First-principles data

1. α-cristobalite SiO2(101) with 4.9 single silanols per nm², reaction O-SiMe3* + AlCl3 → O-AlCl2* + SiMe3Cl (inhibitor's displacement; following O-H* + SiMe3(NMe2) → O-SiMe3* + HNMe2; the grafted Si is bonded to one O of the surface), 1.63 nm² cell: r²SCAN+rVV10 (remark: not checked against measurements; a higher saddle may lie on the way; other bonds change too) activation barrier from the adsorbed state 1.33 eV, ETS relative to separated reactants -0.32 eV, energy barrier of the reverse surface reaction, from adsorbed products 1.15 eV, energetic span of the reaction path, desorption included (largest rise from any state to a later one) 1.33 eV
2. Si(111), with one F on each top Si atom, etch step (*Si)3SiF + H(g) → (*Si)2SiHF + *Si• (H• breaking the Si-Si back bond), 1.15 nm² cell: HSE06-D3(BJ)//r²SCAN+rVV10 with a CCSD(T) cluster correction (remark: this method missed its lab check on barriers; semilocal DFT tends to lower or remove radicals' barriers; the saddle may be that of another motion) intrinsic activation energy (relative to the adsorbed reactant) 0.04 eV, transition state energy with respect to the separated reactants 0.03 eV, largest cumulative energy rise between any state and a later one on the reaction pathway 0.04 eV